Compound; Space group; Method; Result
MgLaCuGa2; No. 119; SOGGA11; formation energy -0.5 eV atom⁻¹
HfZn5; No. 65; GGA-PBEsol; cell volume per atom 15 A^3/atom